Computed values

Mg$_3$Rh$_3$Ga$_2$ [Immm, No. 71] by DFT (r2SCAN) => main component V$_{zz}$ of the EFG tensor at Ga -6.62 ×10²¹ V/m², (V$_{xx}$ − V$_{yy}$)/V$_{zz}$ at the Ga site 0.23, magnitude of the Ga quadrupole coupling constant 27.4 MHz, highest pure quadrupole resonance frequency of gallium 13.8 MHz
K2Pd2NpSe4 [C2/m] by r2SCAN+rVV10 => main component V$_{zz}$ of the EFG tensor at K -1.02 ×10²¹ V/m², (V$_{xx}$ − V$_{yy}$)/V$_{zz}$ at the K site 0.52, magnitude of the K quadrupole coupling constant 1.49 MHz, highest pure quadrupole resonance frequency of potassium 0.777 MHz
Ag$_{14}$InSb [Amm2, No. 38] by DFT (r2SCAN) => main component V$_{zz}$ of the EFG tensor at In 4.29 ×10²¹ V/m², (V$_{xx}$ − V$_{yy}$)/V$_{zz}$ at the In site 0.75, magnitude of the In quadrupole coupling constant 80.1 MHz, highest pure quadrupole resonance frequency of indium 12.7 MHz, main component V$_{zz}$ of the EFG tensor at Sb -2.71 ×10²¹ V/m², (V$_{xx}$ − V$_{yy}$)/V$_{zz}$ at the Sb site 0.78
La$_6$AuZn$_2$ [Fmmm, No. 69] by DFT (r2SCAN) => main component V$_{zz}$ of the EFG tensor at Zn -1.89 ×10²¹ V/m², (V$_{xx}$ − V$_{yy}$)/V$_{zz}$ at the Zn site 0.17, magnitude of the Zn quadrupole coupling constant 5.59 MHz, highest pure quadrupole resonance frequency of zinc 1.67 MHz
RbLiThS3 [Cmcm] by r2SCAN+rVV10 => main component V$_{zz}$ of the EFG tensor at Rb 1.35 ×10²¹ V/m², (V$_{xx}$ − V$_{yy}$)/V$_{zz}$ at the Rb site 0.07, magnitude of the Rb quadrupole coupling constant 4.37 MHz, highest pure quadrupole resonance frequency of rubidium 2.19 MHz, main component V$_{zz}$ of the EFG tensor at Li -0.058 ×10²¹ V/m², (V$_{xx}$ − V$_{yy}$)/V$_{zz}$ at the Li site 0.87
Y2ZrAlN [P4/mmm] by DFT (r2SCAN) => main component V$_{zz}$ of the EFG tensor at Y -13.2 ×10²¹ V/m², (V$_{xx}$ − V$_{yy}$)/V$_{zz}$ at the Y site 0.34, main component V$_{zz}$ of the EFG tensor at Zr -22.6 ×10²¹ V/m², (V$_{xx}$ − V$_{yy}$)/V$_{zz}$ at the Zr site 0.00, magnitude of the Zr quadrupole coupling constant 96.3 MHz, highest pure quadrupole resonance frequency of zirconium 28.9 MHz
PtAl [C2/m, No. 12] by DFT (r2SCAN) => main component V$_{zz}$ of the EFG tensor at Al -1.33 ×10²¹ V/m², (V$_{xx}$ − V$_{yy}$)/V$_{zz}$ at the Al site 0.11, magnitude of the Al quadrupole coupling constant 4.73 MHz, highest pure quadrupole resonance frequency of aluminum 1.42 MHz
K$_2$SnCl$_2$F$_4$ [I4/mmm, No. 139] by DFT (r2SCAN) => main component V$_{zz}$ of the EFG tensor at Cl 14.1 ×10²¹ V/m², (V$_{xx}$ − V$_{yy}$)/V$_{zz}$ at the Cl site 0.00, magnitude of the Cl quadrupole coupling constant 27.9 MHz, highest pure quadrupole resonance frequency of chlorine 13.9 MHz, main component V$_{zz}$ of the EFG tensor at F 11.0 ×10²¹ V/m², (V$_{xx}$ − V$_{yy}$)/V$_{zz}$ at the F site 0.08
Pt$_{12}$ZnSb$_3$ [P4/mmm, No. 123] by DFT (r2SCAN) => main component V$_{zz}$ of the EFG tensor at Zn 0.31 ×10²¹ V/m², (V$_{xx}$ − V$_{yy}$)/V$_{zz}$ at the Zn site 0.00, magnitude of the Zn quadrupole coupling constant 0.918 MHz, highest pure quadrupole resonance frequency of zinc 0.275 MHz
SrW2Si2C [P4/mmm] by DFT (r2SCAN) => main component V$_{zz}$ of the EFG tensor at Sr -5.93 ×10²¹ V/m², (V$_{xx}$ − V$_{yy}$)/V$_{zz}$ at the Sr site 0.00, magnitude of the Sr quadrupole coupling constant 43.7 MHz, highest pure quadrupole resonance frequency of strontium 7.29 MHz, main component V$_{zz}$ of the EFG tensor at W 43.3 ×10²¹ V/m², (V$_{xx}$ − V$_{yy}$)/V$_{zz}$ at the W site 0.60
Rb$_4$YNp$_3$S$_8$ [R-3m, No. 166] by r2SCAN+rVV10 => main component V$_{zz}$ of the EFG tensor at Y 2.00 ×10²¹ V/m², (V$_{xx}$ − V$_{yy}$)/V$_{zz}$ at the Y site 0.00
SrPt$_6$Ga$_{12}$ [R-3m, No. 166] by DFT (r2SCAN) => main component V$_{zz}$ of the EFG tensor at Sr -3.09 ×10²¹ V/m², (V$_{xx}$ − V$_{yy}$)/V$_{zz}$ at the Sr site 0.00, magnitude of the Sr quadrupole coupling constant 22.8 MHz, highest pure quadrupole resonance frequency of strontium 3.80 MHz
Sr3CuGa2 [Pnma] by DFT (r2SCAN) => main component V$_{zz}$ of the EFG tensor at Cu 5.44 ×10²¹ V/m², (V$_{xx}$ − V$_{yy}$)/V$_{zz}$ at the Cu site 0.70, magnitude of the Cu quadrupole coupling constant 28.9 MHz, highest pure quadrupole resonance frequency of copper 15.6 MHz
Pb2(HF2)F3 [Cmcm] by r2SCAN+rVV10 => main component V$_{zz}$ of the EFG tensor at Pb -8.66 ×10²¹ V/m², (V$_{xx}$ − V$_{yy}$)/V$_{zz}$ at the Pb site 0.25, main component V$_{zz}$ of the EFG tensor at H 0.95 ×10²¹ V/m², (V$_{xx}$ − V$_{yy}$)/V$_{zz}$ at the H site 0.10, magnitude of the H quadrupole coupling constant 0.066 MHz, highest pure quadrupole resonance frequency of hydrogen 0.051 MHz
Ti$_6$Fe$_5$Ru [Immm, No. 71] by DFT (r2SCAN) => main component V$_{zz}$ of the EFG tensor at Ru 0.60 ×10²¹ V/m², (V$_{xx}$ − V$_{yy}$)/V$_{zz}$ at the Ru site 0.60, magnitude of the Ru quadrupole coupling constant 6.64 MHz, highest pure quadrupole resonance frequency of ruthenium 1.88 MHz
Hg$_2$SeBrCl [C2/m, No. 12] by r2SCAN+rVV10 => main component V$_{zz}$ of the EFG tensor at Se -20.7 ×10²¹ V/m², (V$_{xx}$ − V$_{yy}$)/V$_{zz}$ at the Se site 0.33, main component V$_{zz}$ of the EFG tensor at Br 26.5 ×10²¹ V/m², (V$_{xx}$ − V$_{yy}$)/V$_{zz}$ at the Br site 0.31, magnitude of the Br quadrupole coupling constant 197 MHz, highest pure quadrupole resonance frequency of bromine 100 MHz
Pb$_2$AsAt [R-3m, No. 166] by r2SCAN+rVV10 => main component V$_{zz}$ of the EFG tensor at At 39.1 ×10²¹ V/m², (V$_{xx}$ − V$_{yy}$)/V$_{zz}$ at the At site 0.00
Sr$_4$Fe$_3$MoO$_{12}$ [Im-3m, No. 229] by r2SCAN+U => main component V$_{zz}$ of the EFG tensor at Sr 3.00 ×10²¹ V/m², (V$_{xx}$ − V$_{yy}$)/V$_{zz}$ at the Sr site 0.18, magnitude of the Sr quadrupole coupling constant 22.1 MHz, highest pure quadrupole resonance frequency of strontium 3.68 MHz, main component V$_{zz}$ of the EFG tensor at Fe -4.45 ×10²¹ V/m², (V$_{xx}$ − V$_{yy}$)/V$_{zz}$ at the Fe site 0.12
BaCu$_2$F$_8$ [C2, No. 5] by DFT (r2SCAN) => main component V$_{zz}$ of the EFG tensor at Ba 8.32 ×10²¹ V/m², (V$_{xx}$ − V$_{yy}$)/V$_{zz}$ at the Ba site 0.39, magnitude of the Ba quadrupole coupling constant 47.5 MHz, highest pure quadrupole resonance frequency of barium 24.4 MHz
La$_2$Ni$_3$IrSi$_4$ [P-4m2, No. 115] by DFT (r2SCAN) => main component V$_{zz}$ of the EFG tensor at La -2.57 ×10²¹ V/m², (V$_{xx}$ − V$_{yy}$)/V$_{zz}$ at the La site 0.80, magnitude of the La quadrupole coupling constant 12.8 MHz, highest pure quadrupole resonance frequency of lanthanum 2.56 MHz
C15H17Cl2NO2 [P-1] by r2SCAN+rVV10 => main component V$_{zz}$ of the EFG tensor at N -10.9 ×10²¹ V/m², (V$_{xx}$ − V$_{yy}$)/V$_{zz}$ at the N site 0.05, magnitude of the N quadrupole coupling constant 5.38 MHz, highest pure quadrupole resonance frequency of nitrogen 4.11 MHz
Ba$_2$Pd$_6$SiP [R-3m, No. 166] by DFT (r2SCAN) => main component V$_{zz}$ of the EFG tensor at Ba -4.71 ×10²¹ V/m², (V$_{xx}$ − V$_{yy}$)/V$_{zz}$ at the Ba site 0.00, magnitude of the Ba quadrupole coupling constant 26.9 MHz, highest pure quadrupole resonance frequency of barium 13.4 MHz, main component V$_{zz}$ of the EFG tensor at Si -5.47 ×10²¹ V/m², (V$_{xx}$ − V$_{yy}$)/V$_{zz}$ at the Si site 0.00
W$_2$GaSi$_3$ [P4mm, No. 99] by DFT (r2SCAN) => main component V$_{zz}$ of the EFG tensor at Ga -3.95 ×10²¹ V/m², (V$_{xx}$ − V$_{yy}$)/V$_{zz}$ at the Ga site 0.00, magnitude of the Ga quadrupole coupling constant 16.3 MHz, highest pure quadrupole resonance frequency of gallium 8.16 MHz
Li3Mg5GeBi3 [R3m] by r2SCAN+rVV10 => main component V$_{zz}$ of the EFG tensor at Ge -4.30 ×10²¹ V/m², (V$_{xx}$ − V$_{yy}$)/V$_{zz}$ at the Ge site 0.00, magnitude of the Ge quadrupole coupling constant 20.4 MHz, highest pure quadrupole resonance frequency of germanium 3.40 MHz